Calculated properties

[r²SCAN+D3(BJ)-ATM] Rb2K2BeP2 (R3m, rhombohedral): theoretical band gap = 1.47 eV
[HISS] Ba3Zn2P4 (C2/m): volume = 25.7 Å³ per atom
[r²SCAN] Ca3GeF2 (Cmcm, orthorhombic): theoretical band gap = 1.37 eV
[PET-OMAD-S (machine-learned potential)] InAlBAs3 (Pmn2_1, orthorhombic): elastic Debye temperature = 338.8 K